First-principles data

Si, boron substitutional neighboring cobalt in an interstitial position, charge 0, spin 1, about C3v symmetry, nucleus: Si with 4 Si at 2.35 to 2.37 Å, 4.4 Å from the atom with the most spin, mean of 6 alike by DD-PBE0 on HSE06 geometries → integrated spin magnetization in the atom's Voronoi volume 0.008 electrons
amorphous In-Ga-Zn-O (In:Ga:Zn = 2:1:2), O atom (bonded to 1 In, 1 Ga and 1 Zn at 1.91 to 2.07 Å), defect-free, quenched sample 1 by HSE06 on r2SCAN geometries (remark: such values missed their lab check; a learned potential made the glass) → ¹⁷O NMR quadrupolar coupling parameter C_Q 5.70 MHz
clean W(110) surface, bis(dimethylamino)dimethylsilane adsorbed, 1.13 nm² cell by rev-vdW-DF2//r2SCAN+rVV10 (remark: this method missed its lab check on desorption) → molecular ΔE_ads (negative for binding) -1.60 eV
ZrB2 (P6/mmm), vacancy-mediated migration of cobalt, on Zr's site, paired with a vacancy of Zr by RPBE on r2SCAN geometries (remark: not checked against measurements; may not be converged with the cell's size) → solute–vacancy binding enthalpy at 0 K (positive when the pair is bound) 0.07 eV
P42/nmc tetragonal HfO2 containing 9.38% silicon on the metal sites, stress-free, one quasi-random Hf29Si3O64 cell by r2SCAN+rVV10 (remark: the tetragonal cell is distorted, and is tetragonal only on average) → ECN of Si 4.0, mean Si bond length 1.665 Å, ECN of Hf 6.3, mean Hf bond length 2.117 Å, ECN of O 2.8, mean O bond length 2.033 Å
otherwise H-covered Si(110), reaction SiH2CH3* → SiH* + CH4(g) (elimination from an adsorbed fragment; the group's CH3 leaves with one of its own H atoms) at two bonded surface atoms (Ge-SiH2CH3 and Ge-H), 1.25 nm² cell by RPBE//r2SCAN+rVV10 (remark: not checked against measurements) → net reaction energy to the desorbed, separated products 1.42 eV, ΔE_rxn (adsorbed products, before desorption) 1.50 eV, E_des (product) -0.07 eV
amorphous In-Ga-Zn-O (In:Ga:Zn = 1:2:1), Ga atom (bonded to 4 O at 1.83 to 1.86 Å), defect-free, quenched sample 3 by r2SCAN with semicore states (remark: such values missed their lab check; a learned potential made the glass) → NQCC C_Q for Ga-71 10.4 MHz
A15 Mo3Si (Pm-3n), r2SCAN structure by r2SCAN with spin–orbit coupling + Boltzmann transport with a constant relaxation time (remark: the same calculation in r2SCAN missed its lab check on Hall coefficients for a constant mean free path; the mean Hall coefficient's sign depends on the scattering that is assumed) → initial slope dρ_H/dB of the ordinary Hall resistivity at 295 K (negative if electron-like) 0.293 ×10⁻¹⁰ m³/C
beta-SiC, zirconium replacing silicon, neutral, 1e20 defects/cm³ by PBEsol (partly with r2SCAN force constants) + T-matrix and Boltzmann transport (remark: the same calculation in r2SCAN missed its lab check; may not be converged in the phonon mesh; from a small supercell, whose images affect the defect strongly) → lattice thermal conductivity κL at 300 K for a boundary mean free path of 20 nm 29.7 W/(m·K), lattice thermal conductivity κL at 300 K for a boundary mean free path of 100 nm 63.8 W/(m·K), lattice thermal conductivity κL at 300 K for a boundary mean free path of 1000 nm 100 W/(m·K)
S substituting for Co at the B20 CoSi(001)/O-terminated α-quartz SiO2(0001) coincidence interface, substituting for Co 0.8 Å from the interface plane, one solute atom per 1.54 nm², matched at 8:7 surface cells, rotated by 0°, SiO2 strained by 2.9% and 1.8% by r2SCAN (remark: not checked against measurements; an idealized interface, with no sites tried inside the SiO2; the partner has distorted; the host has moments that may be an artifact; the interface was relaxed in a higher electronic state; the solute relaxes over 1 Å off that site) → solute segregation energy, referenced to a substitutional site in bulk CoSi (negative values favour segregation) -5.14 eV
wurtzite GaN co-doped with Ca (4.17% of cation sites) and Zr (4.17% of cation sites), stress-free, one quasi-random Ga44Ca2Zr2N48 cell by r2SCAN+rVV10 → average Z*_Born(N) for directions perpendicular to c -2.68 e, average Born effective charge of N, ∥ c -2.83 e
MFM capacitor at 0 V (ferroelectric: tetragonal P4mm PbTiO3 (001), both electrodes: Pt (001)), 17 cation planes thick, ending in PbO, at -2% biaxial strain, fcc Pt strained to fit the film, abrupt single-domain model, planes counted from the interface that the polarization points away from by r2SCAN+rVV10 (remark: not checked against measurements) → out-of-plane polar shift between the cation and anion sublattices at cation layer 1 0.53 Å, out-of-plane polar shift between the cation and anion sublattices at cation layer 2 0.42 Å, out-of-plane polar shift between the cation and anion sublattices at cation layer 3 0.59 Å, out-of-plane polar shift between the cation and anion sublattices at cation layer 4 0.43 Å, out-of-plane polar shift between the cation and anion sublattices at cation layer 5 0.60 Å, out-of-plane polar shift between the cation and anion sublattices at cation layer 6 0.43 Å